{"compound": "CHOH(ads) → COH(ads) + H(ads) on the Ru(10-11) surface", "method": "rev-vdW-DF2", "remark": "not checked against measurements", "reaction energy (each species adsorbed separately) [eV]": -1.10}
{"compound": "the reaction MoCl* → Mo* + Cl* on Mo(321) precovered with 16.2 Si per nm²", "system": "1.11 nm² cell", "method": "RPBE//rev-vdW-DF2", "remark": "this method puts whole depositions too far uphill; the surface itself rearranges; the layer rearranges into a higher form than its reference, and a lower one may exist", "reaction energy (each species adsorbed separately) [eV]": 0.13}